At the ωB97M-V/SMD//B3LYP-D4 with no outer waters level, the aqueous species Co(C2H4NO2)(OH)(H2O)3⁺ (octahedral, singlet, ligand bound by 1 amine N and 1 carboxyl O; ligand, in any protonation state: glycinate) shows a Co–O(carboxyl) Wiberg bond index of 0.43, a Co–ligand Wiberg bond order (amine N donor) of 0.49, a cobalt–hydroxo Wiberg bond order (WBO) of 0.58, a WBI_min(Co–OH2) of 0.23 and a largest Co–O(water) Wiberg bond index of 0.27.